Computed values

We ran PBEsol+DMFT on the cobalt iridium germanide CoIr3Ge2 [P-6m2] (at p = 6 GPa) and found that its maximum PM-phase persistent d-shell moment is 0.229 μ_B, its instantaneous d-shell moment (maximum over sites) is 1.426 μ_B and its effective mass enhancement is 1.205.
We ran PBEsol+DMFT on the yttrium nickel sulfide YNiS3 [Pnma] (-3% equibiaxial strain in (001)) and found that its maximum PM-phase persistent d-shell moment is 0.163 μ_B, its instantaneous d-shell moment (maximum over sites) is 1.099 μ_B and its effective mass enhancement is 1.239.
We ran PBEsol+DMFT on intermetallic Mn4Pd4Ni [I4/mmm] and found that its maximum PM-phase persistent d-shell moment is 3.813 μ_B and its instantaneous d-shell moment (maximum over sites) is 3.922 μ_B.
When Rh2Cu2Zn [R-3m] is calculated with PBEsol+DMFT, the maximum PM-phase persistent d-shell moment is 0.147 μ_B, the instantaneous d-shell moment (maximum over sites) is 1.281 μ_B and the effective mass enhancement is 1.183.
We ran PBEsol+DMFT on intermetallic RhPt3 [Pm-3m] and found that its maximum PM-phase persistent d-shell moment is 0.253 μ_B, its instantaneous d-shell moment (maximum over sites) is 1.296 μ_B and its effective mass enhancement is 1.105.
When intermetallic Rh8Ni [I4/mmm] (at p = 4 GPa) is calculated with PBEsol+DMFT, the maximum PM-phase persistent d-shell moment is 0.188 μ_B, the instantaneous d-shell moment (maximum over sites) is 1.319 μ_B and the effective mass enhancement is 1.293.
We ran PBEsol+DMFT on MnPt7 [I4/mmm] (+1% uniaxial strain along [110]) and found that its maximum PM-phase persistent d-shell moment is 3.934 μ_B and its instantaneous d-shell moment (maximum over sites) is 4.042 μ_B.
When Ni3S2 [Cmcm] is calculated with PBEsol+DMFT, the maximum PM-phase persistent d-shell moment is 0.217 μ_B, the instantaneous d-shell moment (maximum over sites) is 1.049 μ_B and the effective mass enhancement is 1.659.
When Mn3AsCl2Br [Pm] (-1% biaxial strain in the (010) plane) is calculated with PBEsol+DMFT, the maximum PM-phase persistent d-shell moment is 4.829 μ_B and the instantaneous d-shell moment (maximum over sites) is 4.847 μ_B.
We ran PBEsol+DMFT on intermetallic Pt5Ni7 [P2] and found that its maximum PM-phase persistent d-shell moment is 0.442 μ_B, its instantaneous d-shell moment (maximum over sites) is 1.058 μ_B and its effective mass enhancement is 1.953.
We ran PBEsol+DMFT on the cobalt silver germanide Co2AgGe4 [R-3m] and found that its maximum PM-phase persistent d-shell moment is 0.091 μ_B, its instantaneous d-shell moment (maximum over sites) is 1.337 μ_B and its effective mass enhancement is 1.175.
We ran PBEsol+DMFT on NiOBr [Pmmn] (on the lattice of TiOBr) and found that its maximum PM-phase persistent d-shell moment is 0.924 μ_B, its instantaneous d-shell moment (maximum over sites) is 1.514 μ_B and its effective mass enhancement is 3.002.